DFT-r2SCAN gives the (111) surface of inverse Heusler Fe2NiGa (Fe-terminated, with Ga beneath and, on the other side, Fe-terminated, with Ni beneath) an average surface energy of 2.16 J/m^2 and a directionally averaged mean tensile surface stress f of 1.2 N/m.
DFT-r2SCAN gives the (101) surface of tetragonal Mo3 Si4 [I4/mmm, #139] (Si-terminated, with Mo, Si, Mo, Si and Mo beneath) an outward relaxation of surface Si atoms relative to the slab center of -0.16 Å.
DFT-HSE06 predicts that the (1-11) surface of triclinic Al1 P1 S1 Se3 [P1, #1] (terminated by half a plane of Se, with AlP beneath, from the bulk band edges) has a conduction band minimum below the vacuum level of 5.21 eV.
DFT-HSE06 predicts that F on Te's site in AgMg2GaTe4 [I-42m] (remark: further charges may be stable) has a (+/−) defect level above the top of the valence band of 1.30 eV and a (+/−) defect level below the bottom of the conduction band of 0.88 eV.
DFT-r2SCAN predicts that the (001) surface of tetragonal Ir3 Ni1 Ti4 [I4/mmm, #139] (terminated by half a plane of Ir, with 2 Ti, NiIr, 2 Ti, 2 Ir and 2 Ti beneath) has a surface formation energy of 2.34 J/m^2.
r2SCAN with HSE06 band edges predicts that Cd on C's site in 4H-SiC [P63mc] (site 2b at 1/3 2/3 0.44) (remark: further charges may be stable) has a (4+/3+) defect level above the top of the valence band of 0.55 eV, a (4+/3+) defect level below the bottom of the conduction band of 2.60 eV, a (3+/2+) defect level above the top of the valence band of 1.10 eV, a (3+/2+) defect level below the bottom of the conduction band of 2.04 eV, a (2+/+) defect level below the bottom of the conduction band of 1.59 eV and a (+/0) defect level above the top of the valence band of 1.98 eV.
DFT-r2SCAN predicts that the (310) surface of tetragonal As4 Ta5 [I4/m, #87] (terminated by As (out of TaAs), with Ta, As, Ta (out of TaAs) and Ta beneath) has a surface formation energy of 1.44 J/m^2.
r2SCAN with HSE06 band edges predicts that a Cu substitutional on Mg in alpha-magnesium nitride (remark: further charges may be stable) has a no-phonon line energy for hole trapping by the defect in charge state -1 of 1.63 eV, a Franck–Condon shift for hole capture at charge -1 of 0.50 eV, an average vibrational quantum for hole capture by a center of charge -1 of 50 meV, a Huang–Rhys factor (lower bound) for hole capture in the -1 charge state of 10.1, a classical hole capture barrier (q = -1) of 0.64 eV and a PL peak position for radiative hole capture by the -1 charge state of 1.13 eV.